DFT results

Crystal & Symmetry & Theory & Electron effective mass m* [m_e] \\
\hline
MnPO$_4$ & P$\bar{1}$ & r2SCAN+U & 1.80 \\